First-principles data

Compound & Symmetry & System & Method & Remark & Surface energy γ [J/m^2] \\
\hline
CoCuGa3 & P3m1 & (11-20) surface, 4.1 Å film & SevenNet-0 (machine-learned potential) & - & 0.93 \\
HFeSe2 & Pnma, no. 62 & (100) surface, t_film = 17.9 Å & SevenNet-0 (machine-learned potential) & - & 0.19 \\
W2TiCN2 & P-6m2, no. 187 & (11-20) surface, t_film = 4.3 Å & PET-MAD-S 1.6 (machine-learned potential) & - & 3.46 \\
Ga5AlAs6 & Cm, no. 8 & (010) surface, t_film = 18.3 Å & DFT-PBE & - & 0.57 \\
PdCo & R-3m, no. 166 & (11-20) surface, t_film = 6.7 Å & DFT (LDA) & doubtful: it includes the strain energy of another functional's geometry & 2.40 \\
ordered Sn0.5Ge0.5O2 & Cmmm, no. 65 & (100) surface, t_film = 12.9 Å & DFT (LDA) & doubtful: it includes the strain energy of another functional's geometry & 1.40 \\
TiSi & Cmmm, no. 65 & (010) surface, t_film = 8.2 Å & DFT-PBEsol & - & 1.40 \\
W2B & I4/mcm, no. 140 & (101) surface, t_film = 3.6 Å & DFT-r2SCAN & - & 3.40 \\